Calculated properties

Compound & Space group & System & Functional & Remark & Result \\
\hline
Cu(110) substrate with a pseudomorphic Co coating & - & 3 ML & r²SCAN+rVV10 & - & work function 4.52 eV; shortest distance from the first layer to substrate Cu 2.51 Å; Bader charge per atom of the first layer 0.10 e; magnitude of the top layer's Hirshfeld spin moment per atom 1.99 μB; top layer's d-band centre relative to the Fermi level -1.88 eV \\
an adlayer of CH3C on Mo(321) & - & 1.11 nm² cell & rev-vdW-DF2 & - & work function (0.9 per nm²) 4.22 eV; mean Bader charge per adsorbate (0.9 per nm²) -0.97 e; work function (2.7 per nm²) 3.87 eV; mean Bader charge per adsorbate (2.7 per nm²) -0.97 e; work function (4.5 per nm²) 3.67 eV; mean Bader charge per adsorbate (4.5 per nm²) -0.97 e \\
Ir & Fm-3m & free-standing 0.68 nm thick (110) film, 5 atomic layers, with 9.5 F atoms/nm² adsorbed in an ordered layer on the top face & r2SCAN & this method missed its lab check on elements' work functions; magnetic here, unlike the bulk, perhaps spuriously & work function (mean of the top and bottom faces) 6.27 eV \\
F-covered Cu(110) at a coverage of 2.8 F atoms/nm², starting from the clean surface & - & 0.72 nm² supercell & RPBE//r²SCAN+rVV10 & r2SCAN+rVV10 missed its lab check on level shifts & work function 5.25 eV; change in work function from the unmodified surface 0.96 eV \\
an adlayer of CH3 on Ru(10-15) & - & 1.35 nm² cell & rev-vdW-DF2 & the surface itself rearranges; a forced packing, past saturation & work function (14.8 per nm²) 4.51 eV; mean Bader charge per adsorbate (14.8 per nm²) -0.24 e \\
niobium phosphide & I41md & freestanding nanowire (growth direction [110], diameter 0.42 nm), wire stoichiometry Nb2P2, 4 atoms in the 1D unit cell & r2SCAN & this method missed its lab check on elements' work functions; the relaxation wasn't fully converged; magnetic here, unlike the bulk, perhaps spuriously & work function 4.39 eV \\
pseudomorphic silver on a bare WC (0001) surface terminated by tungsten & - & 1 monolayer & r²SCAN+rVV10 & - & work function 4.94 eV; shortest distance from the first layer to substrate W 2.90 Å; Bader charge per atom of the first layer -0.19 e; magnitude of the top layer's Hirshfeld spin moment per atom 0.00 μB; top layer's d-band centre relative to the Fermi level -4.37 eV \\
adsorbed SiCl on the Co/Si-terminated (110) surface of CoSi2 & - & supercell area of 1.21 nm² & rev-vdW-DF2 & the surface itself rearranges; at best metastable in rev-vdW-DF2; a forced packing, past saturation & work function (10.7 per nm²) 5.24 eV; mean Bader charge per adsorbate (10.7 per nm²) 0.12 e \\
cobalt monosilicide & P213 & self-supporting film (orientation (100), thickness 0.66 nm), 12 atomic layers thick, Co/Si termination on both sides, each cut 0.87 Å above the adjacent Co/Si layer, ordered F adsorption on the top side at a coverage of 5.2 atoms/nm² & r2SCAN & this method missed its lab check on elements' work functions; magnetic here, unlike the bulk, perhaps spuriously & work function (mean of the top and bottom faces) 5.33 eV \\
an adlayer of iPr-amd on Ni(111) & - & 1.32 nm² cell, iPr-amd: N,N'-diisopropylacetamidinate & rev-vdW-DF2 & the surface itself rearranges; at best metastable in rev-vdW-DF2; a forced packing, past saturation & work function (3.0 per nm²) 3.61 eV; mean Bader charge per adsorbate (3.0 per nm²) -0.48 e \\
pseudomorphic Os on Pt(110) & - & 1 monolayer & r²SCAN+rVV10 & the slab's magnetism may be an artefact & work function 4.75 eV; shortest distance from the first layer to substrate Pt 2.57 Å; Bader charge per atom of the first layer 0.29 e; magnitude of the top layer's Hirshfeld spin moment per atom 0.92 μB; top layer's d-band centre relative to the Fermi level -1.76 eV \\
NiSi(010) (Pnma, b < a and b < c) with 0.9 H atoms per nm² adsorbed on the clean surface & - & 1.13 nm² supercell & r²SCAN+rVV10 & the starting surface has a lower form & work function 4.80 eV; change in work function from the unmodified surface 0.01 eV \\